Simulation summary

* Li₂C₆I (space group R3m): r²SCANh volumetric mass density 3.06 g/cm^3
* RbNaSiO₃ (space group P2₁): r²SCAN+rVV10 volumetric mass density 3.56 g/cm^3, cohesive energy Ec 5.11 eV/atom
* Sn2(BF4)F3 (space group P31m): rev-vdW-DF2 volumetric mass density 4.06 g/cm^3
* Pt5SnGe (space group P4/mmm): r2SCAN volumetric mass density 16.91 g/cm^3, formation energy ΔEcp relative to the most competing phases -15 meV atom⁻¹, cohesive energy Ec 5.50 eV/atom, density of states at the Fermi level 0.12 per eV per atom
* LiH₂PO₄ (space group Cc): r2SCAN volumetric mass density 2.22 g/cm^3, formation energy ΔEcp relative to the most competing phases 20 meV atom⁻¹, cohesive energy Ec 4.56 eV/atom [experimental value: LiH2PO4 (Pna21): density = 2.03 g/cm³]
* Na2CdZnF6 (space group P21/c): r2SCAN volumetric mass density 4.52 g/cm^3, formation energy ΔEcp relative to the most competing phases 35 meV atom⁻¹, cohesive energy Ec 3.69 eV/atom
* NaSn₂Br₅ (space group C2/c): r²SCAN+rVV10 volumetric mass density 4.57 g/cm^3, formation energy ΔEcp relative to the most competing phases 14 meV atom⁻¹, cohesive energy Ec 2.99 eV/atom
* ScRuB₂ (space group Pnma): r2SCAN volumetric mass density 6.22 g/cm^3, formation energy ΔEcp relative to the most competing phases 22 meV atom⁻¹, cohesive energy Ec 6.44 eV/atom, density of states at the Fermi level 0.50 per eV per atom
* Nb₁₂Ge₃Sb (space group Fm3̄): r2SCAN volumetric mass density 8.67 g/cm^3, formation energy ΔEcp relative to the most competing phases 41 meV atom⁻¹, cohesive energy Ec 6.05 eV/atom, density of states at the Fermi level 1.18 per eV per atom
* SiAsCl (space group Pnnm): r²SCAN+rVV10 volumetric mass density 3.18 g/cm^3, formation energy ΔEcp relative to the most competing phases 39 meV atom⁻¹, cohesive energy Ec 3.71 eV/atom
* SrCuSbF (space group P4/nmm): PBEsol volumetric mass density 6.04 g/cm^3, density of states at the Fermi level 0.21 per eV per atom
* Th₃Ir (space group I4̄2m): r2SCAN volumetric mass density 13.40 g/cm^3, formation energy ΔEcp relative to the most competing phases 83 meV atom⁻¹, cohesive energy Ec 6.74 eV/atom, density of states at the Fermi level 1.26 per eV per atom
* TlYTe₂ (space group R3̄m): r2SCAN volumetric mass density 6.51 g/cm^3, formation energy ΔEcp relative to the most competing phases -58 meV atom⁻¹, cohesive energy Ec 3.95 eV/atom [experimental value: density = 6.49 g/cm³ (α-NaFeO2 type, X-ray density)]
* TlSbS₂ (space group P2₁): r2SCAN volumetric mass density 5.42 g/cm^3, formation energy ΔEcp relative to the most competing phases 35 meV atom⁻¹, cohesive energy Ec 3.02 eV/atom [experimental value: TlSbS2 (weissbergite, P-1): density = 5.79 g/cm³]
* RbSbF₆ (space group R3̄): r2SCAN volumetric mass density 4.14 g/cm^3, cohesive energy Ec 3.86 eV/atom
* TaFeAs (space group F-43m): r2SCAN volumetric mass density 11.43 g/cm^3, formation energy ΔEcp relative to the most competing phases 53 meV atom⁻¹, cohesive energy Ec 5.53 eV/atom
* CeYN₂ (space group I4₁/amd): r2SCAN volumetric mass density 6.88 g/cm^3, formation energy ΔEcp relative to the most competing phases 23 meV atom⁻¹, cohesive energy Ec 6.22 eV/atom, density of states at the Fermi level 0.57 per eV per atom
* Li₂HgPb (space group Fm3̄m): r²SCAN+rVV10 volumetric mass density 9.13 g/cm^3, formation energy ΔEcp relative to the most competing phases 18 meV atom⁻¹, cohesive energy Ec 2.10 eV/atom, density of states at the Fermi level 0.31 per eV per atom
* weberite-type La₃TaO₇ (space group Cmcm): r2SCAN volumetric mass density 7.14 g/cm^3, formation energy ΔEcp relative to the most competing phases -52 meV atom⁻¹, cohesive energy Ec 7.25 eV/atom
* SnNbSe₂ (space group P6̄m2): r²SCAN+rVV10 volumetric mass density 6.87 g/cm^3, formation energy ΔEcp relative to the most competing phases 84 meV atom⁻¹, cohesive energy Ec 4.61 eV/atom, density of states at the Fermi level 0.38 per eV per atom
* La₅ThIn₂ (space group I4/mmm): r2SCAN volumetric mass density 7.46 g/cm^3, formation energy ΔEcp relative to the most competing phases 47 meV atom⁻¹, cohesive energy Ec 4.13 eV/atom, density of states at the Fermi level 1.55 per eV per atom
* Sc₃PbC (space group Pm3̄m): r2SCAN volumetric mass density 6.26 g/cm^3, formation energy ΔEcp relative to the most competing phases -50 meV atom⁻¹, cohesive energy Ec 5.32 eV/atom, density of states at the Fermi level 0.51 per eV per atom
* Na2MgSnS4 (space group P2/m): r2SCAN volumetric mass density 3.27 g/cm^3, formation energy ΔEcp relative to the most competing phases 3 meV atom⁻¹, cohesive energy Ec 3.55 eV/atom
* ordered Ba₀.₅Sr₀.₅Cu (space group P6̄m2): r²SCAN+rVV10 volumetric mass density 4.49 g/cm^3, formation energy ΔEcp relative to the most competing phases 3 meV atom⁻¹, cohesive energy Ec 3.14 eV/atom, density of states at the Fermi level 0.58 per eV per atom
* Ba₂CdSe₃ (space group Pnma): r²SCAN+rVV10 volumetric mass density 5.53 g/cm^3, formation energy ΔEcp relative to the most competing phases 16 meV atom⁻¹, cohesive energy Ec 4.17 eV/atom
* Hf₂AlB₂ (space group P6̄m2): r2SCAN volumetric mass density 9.68 g/cm^3, formation energy ΔEcp relative to the most competing phases 49 meV atom⁻¹, cohesive energy Ec 6.52 eV/atom, density of states at the Fermi level 0.26 per eV per atom
* YbPtGe (space group Pnma): r2SCAN volumetric mass density 12.77 g/cm^3, formation energy ΔEcp relative to the most competing phases 6 meV atom⁻¹, cohesive energy Ec 4.96 eV/atom, density of states at the Fermi level 0.96 per eV per atom
* Sb₄TeSe₂ (space group R3m): r²SCAN+D4 volumetric mass density 6.15 g/cm^3, density of states at the Fermi level 0.01 per eV per atom
* Cu₂Zr₂Te₅ (space group P3̄m1): r2SCAN volumetric mass density 6.13 g/cm^3, formation energy ΔEcp relative to the most competing phases 42 meV atom⁻¹, cohesive energy Ec 4.11 eV/atom, density of states at the Fermi level 0.21 per eV per atom
* PbPdTe (space group P213): r²SCAN+rVV10 volumetric mass density 9.92 g/cm^3, formation energy ΔEcp relative to the most competing phases 39 meV atom⁻¹, cohesive energy Ec 3.74 eV/atom, density of states at the Fermi level 0.30 per eV per atom
* LiAlSiS₄ (space group I4̄): PBEsol volumetric mass density 2.22 g/cm^3
* RhIrI₄Cl₂ (space group C2): r²SCAN+rVV10 volumetric mass density 5.97 g/cm^3, formation energy ΔEcp relative to the most competing phases 24 meV atom⁻¹, cohesive energy Ec 3.18 eV/atom